Simulation summary

Calculations on a sheet of As4SeS5 with DFT (PBE) yield an IP of 5.60 eV.